compound; case; method; remark; result
hydrogenated amorphous silicon carbonitride (SiCN:H) with 39% H (modelled as Si36N22C28H54); reaction Si-CH3 + HCl → Si-Cl + CH4 of one molecule with one Si-CH3 bond, at one 1.87 Å bond picked for a low transition state, with the attacked Si bonded to 1 N and 3 C, and the leaving C to 3 H and 1 Si at angles of 111°, 111° and 112° to the bond, with the molecule beside it, before it reacts; r2SCAN+rVV10; the glass is a bond-switching model; "distance from the attacked Si to the leaving C 1.88 Å; distance from the attacked Si to the molecule's Cl 4.38 Å; distance from the molecule's Cl to the transferred H 1.28 Å; distance from the leaving C to the transferred H 2.75 Å"
amorphous Si42C10O64 cell representing H-free SiOC with 9 at.% C; reaction Si-C + H2O → Si-OH + H-C of one molecule with one Si-C bond, at one 2.05 Å bond picked for a low transition state, with the attacked Si bonded to 2 O and 2 C, and the leaving C to 4 Si at angles of 100°, 101° and 113° to the bond, in the product; r2SCAN+rVV10; the glass is a bond-switching model; "distance from the attacked Si to the leaving C 3.38 Å; distance from the attacked Si to the molecule's O 1.64 Å; distance from the molecule's O to the transferred H 3.89 Å; distance from the leaving C to the transferred H 1.10 Å"
organosilicate glass (SiCOH) with one methyl group to three Si (modelled as Si30C10O55H30); reaction Si-CH3 + HCl → Si-Cl + CH4 of one molecule with one Si-CH3 bond, at one 1.83 Å bond picked as typical, with the attacked Si bonded to 3 O and 1 C, and the leaving C to 3 H and 1 Si at angles of 110°, 110° and 112° to the bond, with the molecule beside it, before it reacts; r2SCAN+rVV10; the glass is a bond-switching model; "distance from the attacked Si to the leaving C 1.83 Å; distance from the attacked Si to the molecule's Cl 3.66 Å; distance from the molecule's Cl to the transferred H 1.30 Å; distance from the leaving C to the transferred H 2.80 Å"
amorphous Si28B24N54C8H10 cell representing SiBCN with 8 at.% H; reaction Si-C + HBr → Si-Br + H-C of one molecule with one Si-C bond, one representative 1.96 Å Si–C bond, first shell of attacked Si: 3 N + 1 C, of leaving C: 1 B + 3 Si at 80°, 108° and 134° from the bond, values for the reacted structure; r2SCAN+rVV10; "the glass is a bond-switching model; other bonds change too; the molecule splits at another bond first"; "distance from the attacked Si to the leaving C 3.44 Å; distance from the attacked Si to the molecule's Br 2.26 Å; distance from the molecule's Br to the transferred H 4.99 Å; distance from the leaving C to the transferred H 1.10 Å"
Si27C18O45H54 supercell representing low-k OSG (SiCOH) with 2 terminal methyls per 3 Si; reaction Si-CH3 + HCl → Si-Cl + CH4 of one molecule with one Si-CH3 bond, pre-reactive complex, single site picked for low TS energy, d(Si–C) = 1.84 Å, attacked Si coordination 3 O + 1 C, leaving C coordination 3 H + 1 Si, angles to the bond at C = 109°, 112°, 112°; r2SCAN+rVV10; the glass is a bond-switching model; "distance from the attacked Si to the leaving C 1.84 Å; distance from the attacked Si to the molecule's Cl 3.73 Å; distance from the molecule's Cl to the transferred H 1.32 Å; distance from the leaving C to the transferred H 3.29 Å"
amorphous SiOCN with 11% H (modelled as Si40O40N18C10H14); reaction Si-C + NH3 → Si-NH2 + H-C of one molecule with one Si-C bond, at one 1.89 Å bond picked for a low transition state, with the attacked Si bonded to 2 O, 1 N and 1 C, and the leaving C to 2 H and 2 Si at angles of 101°, 111° and 118° to the bond, in the product; r2SCAN+rVV10; the glass is a bond-switching model; "distance from the attacked Si to the leaving C 3.51 Å; distance from the attacked Si to the molecule's N 1.71 Å; distance from the molecule's N to the transferred H 2.50 Å; distance from the leaving C to the transferred H 1.08 Å"
hydrogenated amorphous silicon carbide (SiC:H) with 42% H (modelled as Si40C44H60); reaction Si-CH3 + HF → Si-F + CH4 of one molecule with one Si-CH3 bond, at one 1.85 Å bond picked for a low transition state, with the attacked Si bonded to 4 C, and the leaving C to 3 H and 1 Si at angles of 105°, 111° and 116° to the bond, with the molecule beside it, before it reacts; r2SCAN+rVV10; the glass is a bond-switching model; "distance from the attacked Si to the leaving C 1.85 Å; distance from the attacked Si to the molecule's F 3.36 Å; distance from the molecule's F to the transferred H 0.96 Å; distance from the leaving C to the transferred H 4.09 Å"
hydrogenated a-SiCN containing 21 atom % H (Si46N32C26H28 supercell); reaction Si-C + NH3 → Si-NH2 + H-C of one molecule with one Si-C bond, at one 1.92 Å bond picked for a low transition state, with the attacked Si bonded to 1 H, 1 N and 2 C, and the leaving C to 1 H and 3 Si at angles of 97°, 112° and 133° to the bond, in the product; r2SCAN+rVV10; the glass is a bond-switching model; "distance from the attacked Si to the leaving C 3.31 Å; distance from the attacked Si to the molecule's N 1.71 Å; distance from the molecule's N to the transferred H 2.18 Å; distance from the leaving C to the transferred H 1.09 Å"